Calculated properties

Calculations on Zr at the Sc position in ScAg3Zn2 (P63/mmc) (1 in 6) with r2SCAN yield a density of states within about 0.4 eV of the Fermi energy of 0.494 states/eV per atom.

Calculations on a (11-20) slab of HfTaSi2C4 (P3m1) (6.5 Å film) with PBEsol yield a VBM depth below vacuum of 3.97 eV.

Calculations on Al at the Nb position in ζ-Nb2O5 (1 in 8) with PBEsol yield a total spin magnetic moment of the cell of 2 Bohr magnetons and a max. atomic spin moment m_s of 0.744 Bohr magnetons.

Calculations on SrMgRh4 (F-43m) with PBEsol yield a Poisson's ratio (Voigt–Reuss–Hill average) of 0.376.

Calculations on a neutral Co monovacancy in Co3AuN (Pm-3m) (35-atom cell, from the pure elements) with PBEsol yield a formation energy of 0.83 eV.

Calculations on Pu4BiSb3 (Pm-3m) with PET-OMat-S (machine-learned potential) yield a S-wave velocity of the polycrystalline material of 1.655 km/s and a Θ_D (elastic) of 173.8 K.

Calculations on the (010) surface of Sr2CaGa2Ge2 (Immm) (6.9 Å film) with r2SCAN-L yield a work function of 3.38 eV.

With PBEsol, we obtain for a (100) slab of Rh2Pt (I4/mmm) (5.4 Å film) (remark: doubtful) a density of states within about 0.2 eV of the Fermi energy of 2.099 states/eV per atom.

Calculations on P at the O position (4-fold site) in GdFeO3-type LaTiO3 (1 in 24) with HSE06 yield a density of states within about 0.4 eV of the Fermi energy of 0.310 states/eV per atom.

With rVV10, we obtain for a nanosheet of Sc2Sb2Se3Te3 (Cm) (1 layer) (remark: doubtful) an electron affinity of 4.31 eV.

With MACE-MPA-0 (machine-learned potential), we obtain for TeSe3O8 (C2) (remark: doubtful: the cell and its end members may not have kept one structure) an enthalpy of mixing ΔH_mix from the P41212 end members TeO2 and SeO2 of -21.29 meV/atom.

Calculations on Rb2ZrBrCl5 (I4mm) with B3PW91 yield a theoretical energy gap of 4.90 eV.